[DFT-r2SCAN] Y3Rh7P4 [C2/m]: absorption of a small sphere in water (400 to 700 nm) = 15 μm²/μm³, absorption of a small sphere in water (700 to 1350 nm) = 4.8 μm²/μm³
[DFT-r2SCAN] Hf2Pd9Sb [P4/mmm]: absorption of a small sphere in water (400 to 700 nm) = 9.3 μm²/μm³, absorption of a small sphere in water (700 to 1350 nm) = 3.1 μm²/μm³
[DFT-r2SCAN] Ba2Pd6BAs [R-3m]: absorption of a small sphere in water (400 to 700 nm) = 22 μm²/μm³, absorption of a small sphere in water (700 to 1350 nm) = 8.2 μm²/μm³
[DFT-r2SCAN] Sc3Au4Zn2 [Amm2]: absorption of a small sphere in water (400 to 700 nm) = 20 μm²/μm³, absorption of a small sphere in water (700 to 1350 nm) = 5.5 μm²/μm³
[DFT-r2SCAN] Pt2CuGe4 [R-3m]: absorption of a small sphere in water (400 to 700 nm) = 15 μm²/μm³, absorption of a small sphere in water (700 to 1350 nm) = 3.7 μm²/μm³
[DFT-r2SCAN] Mg5Al2 [Ibam]: absorption of a small sphere in water (400 to 700 nm) = 6.4 μm²/μm³, absorption of a small sphere in water (700 to 1350 nm) = 2.0 μm²/μm³
[DFT-r2SCAN] WMoNiB2 [Imm2]: absorption of a small sphere in water (400 to 700 nm) = 11 μm²/μm³, absorption of a small sphere in water (700 to 1350 nm) = 4.3 μm²/μm³
[DFT-r2SCAN] Nb5Ga3 [I4/mcm]: absorption of a small sphere in water (400 to 700 nm) = 11 μm²/μm³, absorption of a small sphere in water (700 to 1350 nm) = 4.4 μm²/μm³
[DFT-r2SCAN] Nb2GeC MAX phase [P63/mmc]: absorption of a small sphere in water (400 to 700 nm) = 12 μm²/μm³, absorption of a small sphere in water (700 to 1350 nm) = 4.6 μm²/μm³
[DFT-r2SCAN] SrMg6In2 [P4/mmm]: absorption of a small sphere in water (400 to 700 nm) = 12 μm²/μm³, absorption of a small sphere in water (700 to 1350 nm) = 3.3 μm²/μm³
[DFT-r2SCAN] Cu15Al4Sn [P4/mmm]: absorption of a small sphere in water (400 to 700 nm) = 23 μm²/μm³, absorption of a small sphere in water (700 to 1350 nm) = 2.0 μm²/μm³
[DFT-r2SCAN] MgAg4Al2 [I4/mmm]: absorption of a small sphere in water (400 to 700 nm) = 14 μm²/μm³, absorption of a small sphere in water (700 to 1350 nm) = 4.6 μm²/μm³